compound, symmetry, functional, result
Al4 Ca1 Ga3, "P4/mmm, No. 123", DFT (LDA), formation enthalpy -0.2 eV atom⁻¹
Pd2 Si1, "Fm-3m, No. 225", MACE-MPA-0 (machine-learned potential), G_Hill 44.52 GPa; Hill-averaged Young's modulus 120.5 GPa; energy per atom referenced to the P-62m structure 56.77 meV per atom; Poisson's ratio (Voigt–Reuss–Hill average) 0.354; v_L (polycrystal) 4.812 km/s; transverse elastic wave velocity in the polycrystal 2.289 km/s